First-principles data

Formula; Symmetry; Functional; Mean density of states in a window of roughly ±0.4 eV centred on EF [states/eV per atom]
Sn6GeSi5; Pm; HISS; 0.014